First-principles data

At the WC level, ordered Mg0.2Cd0.6Zn0.2S0.6Se0.4 (space group P1) (45% unlike-species pairs, P1 ordering) (remark: doubtful: it includes the strain energy of another functional's geometry) shows a relative energy vs. the Cm ordering with 37% heteroatomic pairs of -6.829 meV per atom.

At the r²SCANh level, ordered FrBr0.2Cl0.2I0.6 (space group P-1) (42% unlike-species pairs, P1 ordering) (remark: doubtful: it includes the strain energy of another functional's geometry) shows a relative energy vs. the Cm ordering with 37% heteroatomic pairs of 0.886 meV per atom.

At the MN15 level, Al2InB2As5 (space group C2) (53% unlike-species pairs, Cm ordering) (remark: doubtful: it includes the strain energy of another functional's geometry) shows a relative energy vs. the Cm ordering with 37% heteroatomic pairs of -5.338 meV per atom.